Simulation summary

PET-OMat-S+D3(BJ) (machine-learned potential) predicts that ordered GaSe0.5S0.5 (C2/m, No. 12) has an energy of formation of -0.63 eV/atom.